DFT results

With TASK, we obtain for interstitial H near the interface of amorphous HfO2 on amorphous InGaZnO4 (5.4 Å into the amorphous InGaZnO4 from interface 2, bonded to 1 O at charge +1, bonded to 1 O at charge -1) (remark: one site in one model; one charge is only metastable; the glass itself may hold the carrier; the H stays a proton, with its electrons on the stack's own atoms; its depth differs with its charge; the same calculation in HSE06 missed its lab check) a defect level (+1/-1) above EV of a-InGaZnO4 of 2.71 eV.

With hybrid DFT (HSE06), we obtain for V_O near the a-SiO2/a-InGaZnO4 interface, model 2 (z = 5.2 Å into a-InGaZnO4 (z = 0 at interface 1), bonding neighbors: 1 Ga, 1 In, 2 Zn) (remark: one site in one model; the glass itself may hold the carrier; a nearby site is lower; a lower state of another sort isn't counted; not converged with the cell's size; a lower structure may be missing; this method missed its lab check) a defect level (+2/0) above EV of a-InGaZnO4 of 2.57 eV, a (+2/0) charge transition level below the CBM of amorphous InGaZnO4 of 0.06 eV, a defect level (+2/0) above EV of a-SiO2 of 4.02 eV and a (+2/0) charge transition level below the CBM of amorphous SiO2 of 3.46 eV.

With hybrid DFT (HSE06), we obtain for H_i point defect near the interface of a-Al2O3 on a-InGaZnO4 (distance to interface 2 = 0.1 Å, in a-Al2O3, CN(O) = 1 at q = +1, CN(Ga) = 1 at q = -1) (remark: one site in one model; one charge is only metastable; the H stays a proton, with its electrons on the stack's own atoms; this method missed its lab check) a defect level (0/-1) above EV of a-InGaZnO4 of 2.78 eV, a (0/-1) charge transition level below the CBM of amorphous InGaZnO4 of -0.15 eV, a defect level (0/-1) above EV of a-Al2O3 of 2.64 eV and a (0/-1) charge transition level below the CBM of amorphous Al2O3 of 2.80 eV.